{"compound": "rhombohedral Ta₄W₃", "space_group": "R3̄m, #166", "system": "Zr(Ta) (next to 4 Ta and 4 W), 1/16 substitution", "method": "TM", "remark": "doubtful: it includes the strain energy of another functional's geometry", "substitution energy E_sub [eV]": 0.75}
{"compound": "tetragonal CoCr₂", "space_group": "I4/mmm, #139", "system": "(001)-oriented surface, 11.1 Å thick", "method": "DFT (PBEsol)", "density of states within about 0.2 eV of the Fermi energy [states/eV per atom]": 1.077}
{"compound": "IrO2", "space_group": "Pa-3", "system": "Se substituting for Ir, 1 in 16", "method": "HSE06 hybrid DFT", "substitution energy E_sub [eV]": 1.86}
{"compound": "tetragonal Al₅PtTi", "space_group": "P4/mmm, #123", "system": "V(Al)⁰ (12-fold site), 28 atoms per supercell", "method": "HSEsol", "density of states within about 0.4 eV of the Fermi energy [states/eV per atom]": 0.317}
{"compound": "RuRhZnSn", "space_group": "F-43m", "system": "(110) surface, 6.5 Å film", "method": "r2SCAN meta-GGA", "mean NN distance [Å]": 2.632, "slab thickness d between the centres of the outermost atoms [Å]": 4.652, "shortest interatomic distance [Å]": 2.587}
{"compound": "Zr3US4Se4", "space_group": "Pm", "method": "HSE06 hybrid DFT", "maximum atom-resolved spin moment [Bohr magnetons]": 1.849}
{"compound": "monoclinic Ga₂InTe₃", "space_group": "Cm, #8", "system": "two-dimensional (2D) nanosheet, layer count 1", "method": "rVV10", "electron effective mass m* [m_e]": 0.24}
{"compound": "tetragonal AlGaLi₄Rh₂", "space_group": "P4̄m2, #115", "method": "SCAN+rVV10", "R at 589 nm [%]": 68.59, "589 nm refractive index": 1.774, "extinction coefficient k at 193 nm": 1.058}
{"compound": "YMnPdSi2", "system": "(100) film, about 8 Å thick, with Re for the outermost Mn", "method": "HSE06 hybrid DFT", "net magnetic moment μ [μB per atom]": 0.32}
{"compound": "monoclinic Bi₂SSb₂Te₅", "space_group": "P2/m, #10", "system": "two-dimensional (2D) nanosheet, 2-layer slab", "method": "GW (G0W0 from r2SCAN)", "computed minimum vertical band gap [eV]": 0.871}
{"compound": "rhombohedral AuCu₂GaSc₄", "space_group": "R3̄m, #166", "system": "Zn(Au), 1/4 substitution", "method": "r2SCAN meta-GGA", "density of states within about 0.4 eV of the Fermi energy [states/eV per atom]": 0.666}
{"compound": "tetragonal Au₂InLu₂", "space_group": "P4/mbm, #127", "system": "(100)-oriented surface, 11.6 Å thick", "method": "r2SCAN meta-GGA", "electron work function [eV]": 3.67}
{"compound": "zinc blende indium arsenide", "system": "C(As), 1/16 substitution", "method": "HSE06 hybrid DFT", "remark": "doubtful: it includes the strain energy of another functional's geometry", "substitution energy E_sub [eV]": 3.83}
{"compound": "tetragonal beryllium telluride", "space_group": "P4₂/mnm, #136", "system": "I(Te), 1/16 substitution", "method": "SevenNet-l3i5 (machine-learned potential)", "substitution energy E_sub [eV]": 0.09}
{"compound": "hexagonal Hf₅Si₃", "space_group": "P6₃/mcm, #193", "system": "K(Hf) (15-fold site), 1/20 substitution", "method": "r2SCAN+rVV10", "remark": "doubtful: it includes the strain energy of another functional's geometry", "substitution energy E_sub [eV]": 4.45}
{"compound": "MnNi3Ga2", "space_group": "P-3m1", "system": "(10-10) surface, 7.0 Å film", "method": "DFT (PBEsol)", "net magnetic moment μ [μB per atom]": 0.67}
{"compound": "monoclinic Ge₂La₃Pt₄", "space_group": "C2/m, #12", "system": "(010)-oriented surface, 8.6 Å thick", "method": "vdW-DF2", "density of states within about 0.2 eV of the Fermi energy [states/eV per atom]": 0.782}
{"compound": "cubic InPdPtY", "space_group": "F4̄3m, #216", "system": "(110)-oriented surface, 9.5 Å thick", "method": "PET-MAD-S 1.6 (machine-learned potential)", "specific surface energy [J/m^2]": 0.98}
{"compound": "monoclinic CCoCr₂Ir", "space_group": "C2/m, #12", "method": "MS-PBEl", "density of states within about 0.4 eV of the Fermi energy [states/eV per atom]": 0.925}
{"compound": "rhombohedral BaLa₂Pt", "space_group": "R3̄m, #166", "method": "DFT (PBEsol)", "density of states within about 0.2 eV of the Fermi energy [states/eV per atom]": 1.266, "mean Fermi velocity ⟨vF⟩ [10⁵ m/s]": 2.068, "arithmetic mean of the Voigt and Reuss shear moduli [GPa]": 7.63, "Hill-averaged Young's modulus [GPa]": 20.30, "C11 [GPa]": 36.69, "C12 [GPa]": 16.13}
{"compound": "monoclinic CuInSTe", "space_group": "Cc, #9", "method": "optPBE-vdW", "ΔH_mix relative to CuInS₂ (I4̄2d) and CuInTe₂ (I4̄2d) [meV atom⁻¹]": 21.74}
{"compound": "monoclinic In₂N₄ScY", "space_group": "C2/m, #12", "system": "Ge(In) (site 2 of 2), 12.5% Ge doping", "method": "r2SCAN meta-GGA", "computed largest energy gap near the Fermi level [eV]": 1.375, "computed HOMO-LUMO gap [eV]": 0.000}
{"compound": "Ca₂Cu₂Ga", "system": "thin (100)-oriented layer, ~8 Å thick, outermost Ca replaced by Mg", "method": "HSE06 hybrid DFT", "computed band gap [eV]": 0.00}
{"compound": "MgSn2O3", "space_group": "Pmmn", "system": "sheet, 2 layers", "method": "MGGAC", "CBM depth below vacuum [eV]": 3.09}